First-principles data

Task: estimate the DD-RSH-CAM result for V_O in wolframite-type MgWO4 [P2/c, no. 13] (site 4g at 0.28 0.39 0.06) (remark: further charges may be stable).
Answer: transition level above valence band (+2/+1) 3.96 eV, transition level below conduction band (+2/+1) 2.20 eV, transition level above valence band (+1/0) 4.57 eV and transition level below conduction band (+1/0) 1.59 eV

Task: estimate the HSE06 result for V_O in paracelsian-type SrGa2Si2O8 (site 4e at 0.01 0.07 0.31) (remark: further charges may be stable).
Answer: transition level above valence band (+2/0) 2.74 eV and transition level below conduction band (+2/0) 3.23 eV